crystal & symmetry & system & functional & remark & isotropic component of the ¹⁸³W hyperfine interaction [MHz] \\
\hline
monoclinic hafnium dioxide & P2_1/c, #14 & Ba–W defect pair (BaHf–WHf), charge +1, spin 1/2, about C1 symmetry, nucleus: W with 7 O at 1.79 to 2.25 Å, part of the defect, 4.68 Å from the atom with the most spin & DFT-HSE06 & transition-metal guests' couplings missed their lab check; a lower, rearranged state exists; the PAW potential made test molecules' isotropic parts too large; the isotropic part lacks core polarization; in a test radical the isotropic part was over 25% off the all-electron value & -0.20 \\